First-principles data

tetragonal CaYRh2 (#123), (110) surface, d_slab = 4.8 Å / DFT-LDA (remark: doubtful: it includes the strain energy of another functional's geometry) / surface energy σ: 1.4 J m-2
rhombohedral MgNi4O8 (#166), N on the O site (3-fold site), 12.5% N doping / AM05 / net magnetic moment of the simulation cell (spin only): 1 μB / maximum atom-resolved spin moment: 0.759 μB
orthorhombic IrNiGe2 (#26), neutral vacancy on the Ge sublattice (next to 2 Ge, 2 Ir and 4 Ni), 32-site supercell, all Δμ = 0 relative to the elemental phases / hybrid DFT (HSE06) (remark: doubtful: it includes the strain energy of another functional's geometry) / energy of formation: 3.2 eV
BaMgInGa3 (P3m1) / DFT (r2SCAN) / crystal density: 5.464 g/cc / mean nearest-neighbor separation: 2.909 Å / lattice parameter a: 4.706 Å / c: 7.694 Å / average distance from Ga to its 7 nearest neighbors: 2.884 Å / average distance from In to its 7 nearest neighbors: 2.943 Å
kesterite-type Cu2ZnSnS4, Te on the Zn site, 1 of 4 replaced / SCAN+rVV10 (remark: doubtful: it includes the strain energy of another functional's geometry) / substitutional energy: 3.7 eV
SrAuBi2, film, in (100) orientation,, roughly 7 angstroms thick, using the ordered phase's crystallographic axes, outermost strontium atoms replaced by barium / hybrid DFT (HSE06) / work function φ: 3.1 eV
trigonal Cs2IrPdO6 (#164) / DFT (r2SCAN) (remark: not the ground state) / lattice parameter a: 6.367 Å / c: 5.273 Å
trigonal Cu2FeAlO4 (#164), (10-10) surface, d_slab = 4.9 Å / PET-OMat-S (machine-learned potential) / surface energy σ: 0.8 J m-2